Computed values

compound, method, remark, calculated band gap [eV]
half-Heusler BiPdHo, HSE06, 4f levels left out, 0.14